beta-rubidium silanide | LDA | reciprocal of the direction-averaged inverse hole effective mass 0.979 mₑ
LuCuC (space group P42/mmc) | HSE06 | V/N 15 A^3/atom
(100)-oriented tetragonal NbMn₄P₂ surface (space group P4₂/mnm), film thickness 10.0 Å | PBEsol (remark: doubtful) | net magnetization 0.4 μB per atom
monoclinic Au₇Ag₂In₂ (space group C2/m), neutral Ag_Au center (10-fold site), vs. pure elements, 33 atoms/cell | r²SCAN | formation energy 0.3 eV
cubic Ti₆Ru₇Al₁₆ (space group Fm3̄m), neutral V_Ru center (site 1 of 2), supercell size: 29 atoms | rev-vdW-DF2 | electronic DOS in a window of about ±0.4 eV centered on the Fermi energy 0.731 states/eV per atom
Fe3Co4Pt3Ni2 (space group Pm), Au substituting for Ni (13-fold site), 1 in 6 | PBEsol | substitution energy 0.6 eV
(101̄1)-oriented rhombohedral Al₄HfZr₂C₆ surface (space group R3̄m), film thickness 8.6 Å | r²SCAN | electron work function 4.1 eV
tetragonal Zr₃Fe₂Cu (space group P4/mmm) | EAM (force field) | V/N 16 A^3/atom
PtCoGe, (010) film, about 9 Å thick (on the ordered crystal's own axes), with Ir for the outermost Co | HSE06 | electron work function 5.1 eV
V8Ni (space group I4/mmm), (100) surface, 13.0 Å film | r²SCAN (remark: doubtful) | spin polarisation in the vicinity of the Fermi level 25.95 % | largest single-site spin moment (m_max) 1.959 μ_B
tetragonal Cu₄CrSe₄ (space group I4̄2m), neutral V_Cr center, supercell size: 36 atoms | PBEsol+DMFT (remark: doubtful: differences from other cells or methods may come from unequal k-meshes, smearings or other settings) | largest paramagnetic-state d-shell local moment at long times 2.733 μ_B | largest unscreened (instantaneous) d-shell local moment 3.236 μ_B
monoclinic Bi₂In₃SbTe₉ (space group Cm), nanosheet, 1 monolayer | rVV10 | enthalpy of formation -0.1 eV per atom
tellurobismuthite (bismuth(III) telluride) | r²SCAN+rVV10 | cell parameter a 4.393 Å | lattice parameter c 31.63 Å; vs experiment: a = 4.38, c = 30.6 Å (tellurobismuthite, natural mineral, trace Se, X-ray powder diffraction)
cubic ZrCuGa (space group F4̄3m), Hf_Zr center, site fraction 1/8 | PET-OMAD-S (machine-learned potential) | substitution energy 0.2 eV
(112̄0)-oriented rhombohedral KTiS₂ surface (space group R3m), film thickness 3.5 Å | PBEsol+DMFT (remark: doubtful: the cell's symmetry or starting geometry may have kept it from a lower structure) | largest paramagnetic-state d-shell local moment at long times 0.735 μ_B
cubic TiRhCo₄ (space group F4̄3m), Mg_Ti center, site fraction 1/4 | r²SCAN (remark: doubtful) | substitution energy 1.2 eV
hexagonal Ba₄Mg₂RhCu (space group P6̄m2), neutral Mg_Cu center, supercell size: 32 atoms | vdW-DF2 | electronic DOS in a window of about ±0.4 eV centered on the Fermi energy 1.005 states/eV per atom
MgFeO2 (space group P4/mmm) | mBEEF | V/N 10 A^3/atom
orthorhombic Ca₄BiAsO (space group Cmcm) | SevenNet-l3i5+D3(BJ) (machine-learned potential) | enthalpy of formation -1.7 eV per atom
Bi4Ta2O11 (space group P-1), P substituting for O (site 4 of 11), 1 in 22 | DD-r²SCANH | theoretical widest band gap in the vicinity of the Fermi level 2.084 eV | theoretical occupied-unoccupied gap 2.084 eV | total spin magnetic moment of the cell 1 μ_B | largest single-site spin moment (m_max) 0.327 μ_B
trigonal Ga₂AlNP₂ (space group P3m1) | HSE06 | theoretical occupied-unoccupied gap 0.000 eV
(001)-oriented monoclinic TaW₂ surface (space group C2/m), film thickness 18.2 Å | vdW-DF-cx | electron work function 3.4 eV
orthorhombic Cs₄H₂FBr (space group Pmmm) | r²SCAN | enthalpy of formation -1.3 eV per atom
(100)-oriented orthorhombic iridium diboride surface (space group Pmmn), film thickness 7.8 Å | r²SCAN | γ_surf 1.9 J m-2